First-principles data

Q: What does PBEsol give for Cd2LaZn3 [P6/mmm] (on the lattice of Mg2LaZn3)?
A: The computed energy band gap is 0.00 eV.

Q: What does optB88-vdW give for LiCs2SbCl6 [Fm-3m] (at the lattice parameters of Cs2LiYCl6)?
A: The computed energy band gap is 2.89 eV.

Task: estimate the r2SCAN result for ScLuS2BrCl [Pmm2].
Answer: computed energy band gap 2.47 eV

Task: estimate the HSE06 result for Mg2BaPAs [P3m1].
Answer: computed energy band gap 1.71 eV

Q: What does PBE0-1/3 give for MgCdSeS [I41md]?
A: The computed energy band gap is 2.63 eV.

Q: What does r²SCAN+rVV10 give for Bi2Pb3Se6 [R-3m]?
A: The computed energy band gap is 0.72 eV.

Q: What does HSE03 give for LiCd2GaS4 [I-42m] (-3% biaxial strain in the (001) plane)?
A: The computed energy band gap is 2.80 eV.

Q: What does GLLB-SC give for ZnBeTe2 [P3m1]?
A: The computed energy band gap is 2.73 eV.